DFT results

Pb$_3$GeO$_5$ (#140) | DFT (PBEsol) | density 9.470 g/cm³ | mean distance to the nearest neighbour 2.106 Å | lattice constant a 6.899 Å | lattice constant c 11.41 Å | mean distance from the Ge site to its 4 nearest neighbours 1.767 Å
anatase-type stannic oxide, in the unit cell of ZrO$_2$ | DFT (PBE) | lowest optical phonon at the zone centre (negative if imaginary) 138.8 cm⁻¹
wurtzite AlAs (P63mc) | DFT (PBEsol) | density 3.691 g/cm³ | mean distance to the nearest neighbour 2.458 Å | lattice constant a 4.009 Å | lattice constant c 6.589 Å | mean distance from the As site to its 4 nearest neighbours 2.460 Å [observed: AlAs (zincblende, F-43m): density = 3.76 g/cm³ (calculated from lattice parameter)]
HfVNi6 (P-6m2) | DFT (PBEsol) | theoretical band gap 0.0 eV
arsenic selenide, atomically thin sheet, uniaxial ε = -2.4% along the shortest lattice translation | DFT (PBEsol) | electron affinity 4.2 eV
PbSi$_3$C$_2$Ge$_2$ (#156) | revPBE+D3(BJ) | density of states within about 0.2 eV of the Fermi level 0.133 states/eV per atom | shear modulus (Hill average) 49.52 GPa | Young's modulus (Hill average) 123.8 GPa | elastic constant C11 135.3 GPa | elastic constant C12 61.64 GPa | elastic constant C13 28.54 GPa
GeSi$_3$ (#31), -0.75% (001) biaxial strain | GFN1-xTB (tight binding) | volume 22 Å³ per atom
InSe (F-43m) | PBE+D3(BJ) | volume 34 Å³ per atom
NiW (#123), -1.6% (001) biaxial strain | CHGNet 0.3.0 (machine-learned potential) (remark: without LO-TO splitting) | highest zone-center phonon frequency 171 cm⁻¹
As$_4$Se$_3$S$_3$, atomically thin sheet, uniaxial ε = +2% along the shortest lattice translation | DFT (PBE) (remark: doubtful) | electron affinity 3.6 eV
Na2Co2Nb4O13 (C2/m) | PBE+U | formation energy -2.6 eV per atom
Au$_2$LiKS$_2$ (#38) | PBE+D3(BJ) (remark: without LO-TO splitting) | highest zone-center phonon frequency 334 cm⁻¹
cubic BaTiO3 (Pm-3m), -2.4% uniaxial strain along [110] | B3LYP | theoretical band gap 3.3 eV [observed: unstrained BaTiO3 (Pm-3m): band gap = 3.41 eV (thermal gap from high-temperature equilibrium conductivity (above 600 C), conductivity minimum vs PO2)]
Y$_2$ScLaO$_6$ (#156) | SevenNet-l3i5 (machine-learned potential) | lowest optical phonon at the zone centre (negative if imaginary) 67.56 cm⁻¹
HfZrO4 (I-4m2) | DFT (PBE) | elastic constant C33 223.2 GPa | elastic constant C44 18.86 GPa
MoW$_7$ (#115), +2% axial strain in the [110] direction | PET-MAD-S 1.6 (machine-learned potential) | energy relative to the unstrained cell 5.361 meV/atom | uniaxial stress, positive in tension 5.279 GPa